Relaxed structures from a DFT study of the Sb vacancy at the Al core of the 30° Shockley partial in AlSb (F-43m)

They can include metastable forms and reference structures, such as a clean host or a free molecule. Learned potentials proposed many of the starting structures, and made any amorphous part.

The defect in the perfect supercell (Al288Sb287, charge +2), relaxed in r2SCAN:
575
Lattice="22.7057 -21.4071 0 22.7057 21.4071 0 0 0 17.4789" pbc="T T T"
Sb 22.709 -18.728 -0.001
Sb 17.658 -15.163 0.002
Al 20.18 -14.271 0
Sb 12.613 -11.598 0.001
Sb 20.178 -11.594 0
Al 15.135 -10.703 0
Al 22.7 -10.704 -0.002
Sb 15.137 -8.026 -0.001
Sb 22.705 -8.027 0
Al 10.094 -7.134 0
Al 17.659 -7.132 -0.001
Al 25.227 -7.136 0
Sb 25.227 -4.461 0.005
Sb 40.38 -4.45 0.015
Sb 32.806 -4.405 0.013
Al 5.054 -3.563 -0.001
Al 20.181 -3.566 0.001
Al 27.747 -3.57 0.007
Sb 27.751 -0.897 0.007
Sb 35.323 -0.886 0.011
Sb 42.896 -0.887 0.005
Al 0.009 0.003 0.001
Al 22.705 -0.002 0.003
Al 30.278 -0.025 0.003
Al 37.849 0.004 0.013
Sb 22.706 2.675 -0.001
Sb 30.279 2.654 0.004
Sb 37.843 2.677 0.006
Al 25.229 3.562 0.003
Al 32.797 3.559 0.006
Al 40.367 3.569 0.004
Sb 25.23 6.239 0
Sb 32.797 6.236 0.003
Al 27.755 7.126 0.003
Al 35.319 7.132 0.003
Sb 27.754 9.804 0.001
Al 22.709 10.7 -0.001
Al 30.276 10.7 0.002
Sb 22.712 13.378 0.002
Sb 30.277 13.378 0.001
Al 17.698 14.287 0.005
Al 25.237 14.27 0.002
Sb 25.237 16.948 0.002
Al 20.203 17.846 0.006
Al 35.348 -3.553 0.057
Sb 15.153 13.364 0.051
Al 32.572 -6.986 0.39
Al 13.856 3.632 2.144
Sb 13.834 6.331 2.103
Sb 16.371 9.824 2.15
Al 11.351 10.684 2.107
Al 21.448 -17.836 2.185
Sb 21.445 -15.16 2.184
Sb 29.011 -15.158 2.176
Al 16.397 -14.27 2.187
Al 23.968 -14.271 2.181
Sb 16.396 -11.594 2.186
Sb 23.966 -11.594 2.181
Sb 31.531 -11.59 2.175
Al 11.352 -10.704 2.186
Al 18.918 -10.7 2.185
Al 26.489 -10.709 2.18
Sb 11.354 -8.027 2.184
Sb 18.921 -8.023 2.185
Sb 26.481 -8.031 2.19
Sb 34.091 -8.043 2.247
Al 13.877 -7.132 2.184
Al 21.444 -7.134 2.186
Al 28.994 -7.128 2.221
Al 36.596 -7.089 2.217
Sb 6.312 -4.458 2.184
Sb 13.876 -4.455 2.182
Sb 21.444 -4.457 2.187
Sb 29.009 -4.457 2.198
Sb 36.602 -4.433 2.227
Al 8.834 -3.561 2.182
Al 16.397 -3.559 2.182
Al 23.966 -3.569 2.192
Al 31.522 -3.556 2.241
Al 39.131 -3.55 2.204
Sb 1.267 -0.89 2.186
Sb 8.833 -0.882 2.179
Sb 16.396 -0.881 2.176
Sb 23.968 -0.893 2.189
Sb 31.539 -0.888 2.203
Sb 39.113 -0.881 2.196
Al 3.789 0.002 2.183
Al 11.354 0.016 2.175
Al 18.921 0.004 2.182
Al 26.491 -0.005 2.194
Al 34.063 0.002 2.203
Al 41.638 0.007 2.191
Sb 3.787 2.679 2.181
Sb 11.351 2.697 2.168
Sb 18.919 2.681 2.177
Sb 26.492 2.671 2.189
Sb 34.06 2.675 2.193
Sb 41.631 2.681 2.188
Al 6.309 3.572 2.178
Al 21.444 3.566 2.184
Al 29.017 3.552 2.191
Al 36.583 3.569 2.192
Sb 21.444 6.243 2.179
Sb 29.016 6.231 2.188
Sb 36.581 6.244 2.188
Al 8.826 7.14 2.171
Al 16.381 7.146 2.163
Al 23.969 7.13 2.185
Al 31.537 7.129 2.189
Sb 23.969 9.808 2.183
Sb 31.536 9.807 2.186
Al 18.906 10.701 2.166
Al 26.494 10.695 2.187
Sb 18.927 13.378 2.193
Sb 26.495 13.375 2.187
Al 21.454 14.273 2.186
Al 29.017 14.271 2.185
Sb 21.453 16.949 2.191
Al 23.977 17.84 2.187
Sb 15.121 2.711 4.331
Sb 17.648 6.253 4.347
Al 12.609 7.146 4.336
Sb 12.605 9.823 4.313
Al 15.13 10.7 4.349
Sb 22.708 -18.729 4.37
Al 25.23 -17.839 4.367
Sb 17.66 -15.161 4.372
Sb 25.227 -15.162 4.366
Al 20.182 -14.269 4.369
Al 27.75 -14.274 4.364
Sb 12.613 -11.596 4.371
Sb 20.182 -11.592 4.369
Sb 27.748 -11.597 4.364
Al 15.135 -10.701 4.37
Al 22.705 -10.704 4.368
Al 30.268 -10.71 4.366
Sb 15.139 -8.024 4.37
Sb 22.706 -8.027 4.372
Sb 30.273 -8.033 4.386
Al 10.093 -7.134 4.369
Al 17.661 -7.129 4.371
Al 25.228 -7.135 4.382
Al 32.784 -7.124 4.436
Sb 10.093 -4.456 4.366
Sb 17.659 -4.451 4.369
Sb 25.229 -4.46 4.378
Sb 32.802 -4.455 4.409
Sb 40.377 -4.457 4.384
Al 5.051 -3.568 4.369
Al 12.615 -3.559 4.365
Al 20.184 -3.565 4.373
Al 27.75 -3.569 4.392
Al 35.321 -3.552 4.408
Sb 5.049 -0.891 4.368
Sb 12.613 -0.881 4.36
Sb 20.183 -0.888 4.369
Sb 27.753 -0.895 4.382
Sb 35.324 -0.883 4.388
Sb 42.894 -0.889 4.375
Al 0.006 0.001 4.372
Al 7.571 0.003 4.365
Al 15.129 0.027 4.351
Al 22.707 -0.003 4.375
Al 30.275 -0.007 4.397
Al 37.849 0.006 4.383
Sb 7.568 2.68 4.362
Sb 22.706 2.675 4.37
Sb 30.278 2.667 4.382
Sb 37.845 2.679 4.377
Al 10.09 3.574 4.358
Al 17.652 3.576 4.356
Al 25.231 3.56 4.377
Al 32.799 3.564 4.381
Al 40.368 3.571 4.374
Sb 10.089 6.25 4.354
Sb 25.23 6.238 4.372
Sb 32.798 6.24 4.375
Al 20.175 7.135 4.359
Al 27.757 7.119 4.377
Al 35.319 7.135 4.374
Sb 20.172 9.813 4.353
Sb 27.754 9.799 4.373
Al 22.701 10.699 4.363
Al 30.276 10.698 4.372
Sb 15.141 13.378 4.378
Sb 22.707 13.377 4.371
Sb 30.277 13.376 4.37
Al 17.665 14.277 4.376
Al 25.233 14.268 4.37
Sb 25.234 16.945 4.372
Al 20.195 17.843 4.377
Sb 29.011 -15.164 6.547
Sb 31.531 -11.599 6.544
Al 16.394 -3.551 6.549
Sb 8.831 -0.89 6.549
Sb 16.389 -0.87 6.542
Al 11.352 0.005 6.547
Sb 11.351 2.681 6.542
Sb 18.913 2.684 6.544
Al 6.307 3.566 6.548
Al 13.873 3.573 6.534
Sb 13.872 6.247 6.521
Sb 21.437 6.246 6.546
Al 8.827 7.131 6.541
Al 16.394 7.135 6.538
Sb 16.397 9.813 6.533
Sb 23.962 9.808 6.55
Al 11.345 10.698 6.51
Al 18.92 10.701 6.544
Al 21.445 -17.839 6.555
Sb 21.443 -15.162 6.554
Al 16.397 -14.27 6.557
Al 23.965 -14.273 6.551
Sb 16.396 -11.593 6.554
Sb 23.965 -11.595 6.552
Al 11.352 -10.705 6.557
Al 18.918 -10.7 6.553
Al 26.487 -10.707 6.552
Sb 11.354 -8.027 6.554
Sb 18.925 -8.022 6.556
Sb 26.492 -8.031 6.564
Sb 34.063 -8.035 6.602
Al 13.875 -7.131 6.553
Al 21.451 -7.134 6.561
Al 29.012 -7.139 6.576
Al 36.581 -7.134 6.563
Sb 6.31 -4.461 6.554
Sb 13.874 -4.452 6.551
Sb 21.448 -4.457 6.559
Sb 29.017 -4.465 6.574
Sb 36.589 -4.461 6.575
Al 8.832 -3.567 6.552
Al 23.973 -3.571 6.569
Al 31.536 -3.575 6.604
Al 39.11 -3.563 6.565
Sb 1.265 -0.892 6.556
Sb 23.971 -0.894 6.562
Sb 31.542 -0.903 6.581
Sb 39.109 -0.89 6.564
Al 3.788 -0.001 6.553
Al 18.916 0.006 6.55
Al 26.496 -0.009 6.572
Al 34.06 0 6.575
Al 41.632 0.002 6.56
Sb 3.785 2.676 6.552
Sb 26.493 2.667 6.564
Sb 34.06 2.674 6.566
Sb 41.629 2.677 6.558
Al 29.022 3.542 6.578
Al 21.439 3.568 6.551
Al 36.582 3.568 6.563
Sb 29.018 6.223 6.565
Sb 36.581 6.243 6.559
Al 23.964 7.13 6.553
Al 31.536 7.128 6.562
Sb 31.536 9.805 6.557
Al 26.489 10.695 6.554
Sb 18.924 13.378 6.556
Sb 26.492 13.374 6.555
Al 21.448 14.271 6.556
Al 29.015 14.268 6.555
Sb 21.451 16.947 6.56
Al 23.974 17.838 6.557
Sb 22.705 -18.732 8.74
Al 25.228 -17.842 8.737
Sb 17.658 -15.164 8.741
Sb 25.225 -15.165 8.735
Al 20.18 -14.271 8.739
Al 27.747 -14.276 8.732
Sb 12.613 -11.599 8.741
Sb 20.177 -11.594 8.737
Sb 27.748 -11.6 8.732
Al 15.134 -10.703 8.74
Al 22.698 -10.704 8.735
Al 30.272 -10.718 8.737
Sb 15.136 -8.025 8.738
Sb 22.718 -8.027 8.746
Al 10.092 -7.135 8.739
Al 17.657 -7.128 8.738
Sb 10.092 -4.457 8.738
Sb 40.371 -4.461 8.746
Sb 17.655 -4.449 8.735
Al 5.05 -3.57 8.739
Al 12.614 -3.562 8.737
Al 20.18 -3.564 8.74
Sb 5.048 -0.893 8.738
Sb 12.612 -0.884 8.734
Sb 20.179 -0.887 8.736
Sb 42.891 -0.892 8.744
Al 0.003 -0.001 8.741
Al 7.57 -0.001 8.735
Al 15.132 0.016 8.735
Al 22.703 -0.001 8.742
Al 37.843 -0.001 8.748
Sb 7.568 2.675 8.732
Sb 15.127 2.696 8.731
Sb 22.702 2.677 8.737
Sb 37.843 2.673 8.746
Al 10.089 3.568 8.729
Al 17.654 3.572 8.731
Al 25.227 3.562 8.744
Al 40.365 3.567 8.743
Sb 10.087 6.243 8.724
Sb 17.654 6.249 8.727
Sb 25.227 6.24 8.739
Sb 32.796 6.233 8.747
Al 12.612 7.124 8.71
Al 20.179 7.134 8.733
Al 27.752 7.126 8.744
Al 35.318 7.131 8.745
Sb 12.619 9.793 8.676
Sb 20.179 9.811 8.731
Sb 27.751 9.804 8.74
Al 15.133 10.695 8.717
Al 22.705 10.699 8.737
Al 30.274 10.699 8.741
Sb 15.139 13.372 8.739
Sb 22.708 13.376 8.739
Sb 30.276 13.377 8.74
Al 17.66 14.272 8.739
Al 25.233 14.267 8.74
Sb 25.233 16.944 8.741
Al 20.189 17.839 8.743
Sb 30.279 -8.042 8.754
Al 32.795 -7.152 8.806
Al 25.246 -7.141 8.76
Sb 25.24 -4.465 8.754
Sb 32.807 -4.483 8.784
Al 27.767 -3.581 8.768
Al 35.321 -3.572 8.758
Sb 27.76 -0.907 8.759
Sb 35.323 -0.899 8.755
Al 30.295 -0.056 8.793
Sb 30.285 2.632 8.766
Al 32.797 3.555 8.754
Al 21.443 -17.841 10.925
Sb 21.44 -15.165 10.923
Sb 29.01 -15.166 10.914
Al 16.394 -14.275 10.926
Al 23.963 -14.275 10.92
Sb 16.395 -11.598 10.925
Sb 23.955 -11.598 10.918
Sb 31.536 -11.595 10.918
Al 11.351 -10.705 10.926
Al 18.916 -10.702 10.923
Al 26.475 -10.71 10.911
Sb 11.353 -8.028 10.924
Sb 18.919 -8.024 10.922
Sb 26.521 -8.035 10.945
Al 13.875 -7.132 10.924
Al 21.443 -7.136 10.925
Al 36.551 -7.136 10.899
Sb 6.311 -4.459 10.924
Sb 13.875 -4.455 10.922
Sb 21.443 -4.458 10.925
Sb 36.587 -4.467 10.937
Al 8.833 -3.564 10.923
Al 16.395 -3.559 10.922
Al 23.966 -3.57 10.931
Al 39.108 -3.568 10.927
Sb 1.265 -0.893 10.925
Sb 8.832 -0.887 10.921
Sb 16.393 -0.88 10.919
Sb 23.965 -0.893 10.928
Sb 39.106 -0.896 10.93
Al 3.787 -0.001 10.922
Al 11.353 0.009 10.919
Al 18.918 0.004 10.921
Al 26.489 -0.007 10.935
Al 34.053 -0.024 10.943
Al 41.63 -0.001 10.928
Sb 3.784 2.675 10.921
Sb 11.351 2.687 10.916
Sb 18.917 2.681 10.917
Sb 26.49 2.67 10.929
Sb 34.057 2.654 10.936
Sb 41.626 2.674 10.928
Al 6.307 3.566 10.916
Al 13.867 3.595 10.92
Al 21.441 3.567 10.922
Al 29.016 3.552 10.934
Al 36.577 3.557 10.932
Sb 21.442 6.244 10.918
Sb 29.014 6.231 10.928
Sb 36.578 6.234 10.929
Sb 13.859 6.279 10.921
Al 8.823 7.14 10.906
Al 16.392 7.136 10.912
Al 23.966 7.131 10.924
Al 31.535 7.129 10.93
Sb 16.394 9.813 10.907
Sb 23.967 9.809 10.922
Sb 31.535 9.806 10.926
Al 11.371 10.677 10.856
Al 18.92 10.697 10.918
Al 26.492 10.697 10.925
Sb 18.929 13.375 10.916
Sb 26.493 13.376 10.925
Al 21.454 14.271 10.926
Al 29.016 14.27 10.925
Sb 21.45 16.947 10.927
Al 23.974 17.838 10.926
Sb 34.054 -8.07 10.999
Al 29.059 -7.155 10.96
Sb 29.035 -4.485 10.955
Al 31.595 -3.711 11.044
Sb 31.563 -1 10.981
Sb 22.705 -18.734 13.11
Al 25.227 -17.845 13.106
Sb 17.654 -15.171 13.111
Sb 25.22 -15.171 13.105
Al 20.177 -14.275 13.108
Al 27.741 -14.286 13.099
Sb 12.612 -11.599 13.11
Sb 20.176 -11.597 13.107
Sb 27.712 -11.617 13.093
Al 15.134 -10.704 13.109
Al 22.698 -10.707 13.105
Al 30.218 -10.73 13.095
Sb 30.343 -8.069 13.144
Sb 15.136 -8.026 13.108
Sb 22.705 -8.029 13.109
Al 10.093 -7.134 13.109
Al 17.658 -7.132 13.108
Al 25.228 -7.141 13.11
Sb 10.093 -4.457 13.108
Sb 17.657 -4.454 13.107
Sb 25.228 -4.464 13.115
Sb 40.373 -4.457 13.111
Al 5.052 -3.566 13.109
Al 12.615 -3.561 13.107
Al 20.18 -3.566 13.109
Al 27.75 -3.577 13.118
Al 35.272 -3.615 13.102
Sb 5.05 -0.888 13.108
Sb 12.613 -0.883 13.104
Sb 20.18 -0.889 13.107
Sb 27.754 -0.901 13.118
Sb 35.31 -0.934 13.122
Sb 42.892 -0.892 13.113
Al 0.005 -0.002 13.111
Al 7.572 0.007 13.106
Al 15.132 0.016 13.105
Al 22.703 -0.001 13.111
Al 30.282 -0.026 13.12
Al 37.833 -0.021 13.113
Sb 7.571 2.685 13.103
Sb 15.129 2.697 13.102
Sb 22.704 2.676 13.107
Sb 30.279 2.653 13.117
Sb 37.836 2.658 13.115
Al 10.091 3.581 13.1
Al 17.656 3.572 13.103
Al 25.228 3.563 13.112
Al 32.796 3.558 13.117
Al 40.359 3.559 13.112
Sb 17.657 6.249 13.098
Sb 25.229 6.24 13.109
Sb 32.797 6.234 13.114
Sb 10.086 6.26 13.092
Al 20.182 7.133 13.104
Al 27.753 7.126 13.112
Al 35.318 7.131 13.112
Al 12.591 7.188 13.109
Sb 20.183 9.811 13.102
Sb 27.753 9.805 13.11
Sb 12.568 9.882 13.099
Al 15.119 10.664 13.096
Al 22.709 10.7 13.107
Al 30.275 10.7 13.111
Sb 15.156 13.349 13.052
Sb 22.711 13.378 13.11
Sb 30.276 13.378 13.11
Al 17.696 14.279 13.107
Al 25.235 14.27 13.111
Sb 25.235 16.947 13.111
Al 20.196 17.841 13.113
Sb 32.863 -4.78 13.231
Al 33.007 -7.622 13.471
Al 33.903 -10.156 15.008
Al 21.444 -17.841 15.294
Sb 21.44 -15.164 15.293
Sb 29.032 -15.13 15.283
Al 16.395 -14.274 15.295
Al 23.962 -14.275 15.29
Sb 16.395 -11.597 15.294
Sb 23.957 -11.598 15.292
Sb 31.564 -11.523 15.251
Al 11.352 -10.705 15.295
Al 18.916 -10.703 15.293
Al 26.479 -10.712 15.284
Sb 11.354 -8.028 15.294
Sb 18.92 -8.026 15.293
Sb 26.488 -8.035 15.295
Al 13.875 -7.132 15.293
Al 21.443 -7.136 15.294
Al 29.004 -7.137 15.257
Al 37.003 -6.993 15.286
Sb 6.312 -4.458 15.294
Sb 13.875 -4.455 15.291
Sb 21.442 -4.459 15.294
Sb 29.013 -4.468 15.305
Sb 36.574 -4.408 15.309
Al 8.834 -3.563 15.292
Al 16.396 -3.559 15.292
Al 23.965 -3.569 15.297
Al 31.545 -3.618 15.256
Al 39.144 -3.555 15.304
Sb 1.271 -0.886 15.295
Sb 8.833 -0.885 15.29
Sb 16.394 -0.88 15.289
Sb 23.966 -0.893 15.296
Sb 31.545 -0.935 15.298
Sb 39.106 -0.885 15.302
Al 3.794 0.01 15.293
Al 11.354 0.011 15.288
Al 18.919 0.003 15.292
Al 26.489 -0.006 15.299
Al 34.055 -0.014 15.298
Al 41.636 0.001 15.298
Sb 3.796 2.689 15.291
Sb 11.352 2.691 15.284
Sb 18.919 2.681 15.287
Sb 26.491 2.67 15.297
Sb 34.058 2.662 15.301
Sb 41.626 2.675 15.297
Al 6.319 3.593 15.287
Al 13.867 3.598 15.285
Al 21.443 3.566 15.292
Al 29.016 3.553 15.299
Al 36.579 3.561 15.298
Sb 21.444 6.244 15.289
Sb 29.015 6.231 15.297
Sb 36.579 6.237 15.297
Sb 13.862 6.284 15.276
Al 16.395 7.14 15.281
Al 23.968 7.131 15.294
Al 31.536 7.129 15.298
Al 8.853 7.189 15.272
Sb 16.398 9.817 15.281
Sb 23.969 9.809 15.293
Sb 31.536 9.807 15.295
Al 18.925 10.698 15.288
Al 26.493 10.698 15.295
Sb 18.931 13.377 15.296
Sb 26.495 13.376 15.295
Al 21.459 14.274 15.296
Al 29.017 14.271 15.295
Sb 21.454 16.95 15.298
Al 23.979 17.843 15.296
Sb 12.487 10.042 17.247
Al 12.567 7.3 17.387
Al 15.08 10.683 17.44
Al 25.232 -17.837 17.475
Sb 25.229 -15.161 17.473
Al 27.752 -14.271 17.469
Sb 27.746 -11.594 17.468
Al 30.279 -10.742 17.456
Sb 30.216 -8.057 17.471
Sb 10.094 -4.456 17.477
Sb 17.658 -4.454 17.476
Al 12.615 -3.561 17.476
Sb 5.053 -0.884 17.477
Sb 12.614 -0.883 17.472
Sb 20.182 -0.889 17.477
Al 7.575 0.014 17.473
Al 15.133 0.017 17.472
Sb 7.576 2.695 17.47
Sb 15.13 2.698 17.464
Al 10.097 3.598 17.464
Al 17.658 3.574 17.471
Sb 10.093 6.284 17.456
Sb 17.656 6.251 17.467
Al 20.181 7.133 17.473
Sb 20.184 9.811 17.472
